Computed values

At the DFT (r2SCAN) level, the 99Ru Mössbauer spectrum of ScFeRuSi2 (#119) shows a δ(Ru) relative to metallic Ru of -0.22 mm/s, a ruthenium nuclear quadrupole coupling e²Qq of 0.17 mm/s, a principal EFG component Vzz at the Ru site of 2.22 ×10²¹ V/m² and a Ru quadrupolar asymmetry parameter ηQ of 0.16.
At the DFT (r2SCAN) level, the 99Ru Mössbauer spectrum of Y2RuIrGa4 (#38) shows a δ(Ru) relative to metallic Ru of -0.27 mm/s, a ruthenium nuclear quadrupole coupling e²Qq of -0.20 mm/s, a principal EFG component Vzz at the Ru site of -2.53 ×10²¹ V/m² and a Ru quadrupolar asymmetry parameter ηQ of 0.60.
According to DFT (r2SCAN), the 99Ru Mössbauer spectrum of MnCr2RuO8 (#65) has a δ(Ru) relative to metallic Ru of -0.02 mm/s, a ruthenium nuclear quadrupole coupling e²Qq of -0.96 mm/s, a principal EFG component Vzz at the Ru site of -12.3 ×10²¹ V/m² and a Ru quadrupolar asymmetry parameter ηQ of 0.58.
At the DFT (r2SCAN) level, the 99Ru Mössbauer spectrum of YRuIrP2 (#119) shows a δ(Ru) relative to metallic Ru of -0.55 mm/s, a ruthenium nuclear quadrupole coupling e²Qq of -0.13 mm/s, a principal EFG component Vzz at the Ru site of -1.63 ×10²¹ V/m² and a Ru quadrupolar asymmetry parameter ηQ of 0.00.
According to DFT (r2SCAN), the 99Ru Mössbauer spectrum of YRu2Zn2C (#123) has a δ(Ru) relative to metallic Ru of -0.31 mm/s, a ruthenium nuclear quadrupole coupling e²Qq of 0.73 mm/s, a principal EFG component Vzz at the Ru site of 9.46 ×10²¹ V/m² and a Ru quadrupolar asymmetry parameter ηQ of 0.43.
At the DFT (r2SCAN) level, the 99Ru Mössbauer spectrum of CuRuO3F (#2) shows a δ(Ru) relative to metallic Ru of -0.04 mm/s, a ruthenium nuclear quadrupole coupling e²Qq of 0.44 mm/s, a principal EFG component Vzz at the Ru site of 5.67 ×10²¹ V/m² and a Ru quadrupolar asymmetry parameter ηQ of 0.96.
According to DFT (r2SCAN), the 99Ru Mössbauer spectrum of Ti4TaRu (C2/m) has a δ(Ru) relative to metallic Ru of 0.17 mm/s, a ruthenium nuclear quadrupole coupling e²Qq of 0.43 mm/s, a principal EFG component Vzz at the Ru site of 5.58 ×10²¹ V/m² and a Ru quadrupolar asymmetry parameter ηQ of 0.27.
At the DFT (r2SCAN) level, the 99Ru Mössbauer spectrum of MgTa3Ru4 (#139) shows a δ(Ru) relative to metallic Ru of -0.10 mm/s, a ruthenium nuclear quadrupole coupling e²Qq of 0.02 mm/s, a principal EFG component Vzz at the Ru site of 0.21 ×10²¹ V/m² and a Ru quadrupolar asymmetry parameter ηQ of 0.94.
According to DFT (r2SCAN), the 99Ru Mössbauer spectrum of Ta4NbRu (#123) has a δ(Ru) relative to metallic Ru of -0.04 mm/s, a ruthenium nuclear quadrupole coupling e²Qq of -0.60 mm/s, a principal EFG component Vzz at the Ru site of -7.72 ×10²¹ V/m² and a Ru quadrupolar asymmetry parameter ηQ of 0.00.
At the DFT (r2SCAN) level, the 99Ru Mössbauer spectrum of Sc8Ru2Pd (Imm2) shows a δ(Ru) relative to metallic Ru of 0.19 mm/s, a ruthenium nuclear quadrupole coupling e²Qq of 0.82 mm/s, a principal EFG component Vzz at the Ru site of 10.6 ×10²¹ V/m² and a Ru quadrupolar asymmetry parameter ηQ of 0.23.
According to DFT (r2SCAN), the 99Ru Mössbauer spectrum of YbRu2Si2 (#139) has a δ(Ru) relative to metallic Ru of -0.29 mm/s, a ruthenium nuclear quadrupole coupling e²Qq of 0.62 mm/s, a principal EFG component Vzz at the Ru site of 8.05 ×10²¹ V/m² and a Ru quadrupolar asymmetry parameter ηQ of 0.02.
According to DFT (r2SCAN), the 99Ru Mössbauer spectrum of Nb4Ru (#12) has a δ(Ru) relative to metallic Ru of 0.02 mm/s, a ruthenium nuclear quadrupole coupling e²Qq of -0.10 mm/s, a principal EFG component Vzz at the Ru site of -1.34 ×10²¹ V/m² and a Ru quadrupolar asymmetry parameter ηQ of 0.60.
At the DFT (r2SCAN) level, the 99Ru Mössbauer spectrum of Y2MnRu3 (#166) shows a δ(Ru) relative to metallic Ru of 0.12 mm/s, a ruthenium nuclear quadrupole coupling e²Qq of -0.23 mm/s, a principal EFG component Vzz at the Ru site of -3.03 ×10²¹ V/m² and a Ru quadrupolar asymmetry parameter ηQ of 0.16.
At the DFT (r2SCAN) level, the 99Ru Mössbauer spectrum of VMnRu2 (P4/mmm) shows a δ(Ru) relative to metallic Ru of -0.04 mm/s, a ruthenium nuclear quadrupole coupling e²Qq of -0.18 mm/s, a principal EFG component Vzz at the Ru site of -2.31 ×10²¹ V/m² and a Ru quadrupolar asymmetry parameter ηQ of 0.42.
At the DFT (r2SCAN) level, the 99Ru Mössbauer spectrum of PaRuPt2 (#123) shows a δ(Ru) relative to metallic Ru of -0.38 mm/s, a ruthenium nuclear quadrupole coupling e²Qq of -0.48 mm/s, a principal EFG component Vzz at the Ru site of -6.15 ×10²¹ V/m² and a Ru quadrupolar asymmetry parameter ηQ of 0.00.
At the DFT (r2SCAN) level, the 99Ru Mössbauer spectrum of Zr4RuRh3 (#139) shows a δ(Ru) relative to metallic Ru of 0.03 mm/s, a ruthenium nuclear quadrupole coupling e²Qq of 0.04 mm/s, a principal EFG component Vzz at the Ru site of 0.50 ×10²¹ V/m² and a Ru quadrupolar asymmetry parameter ηQ of 0.00.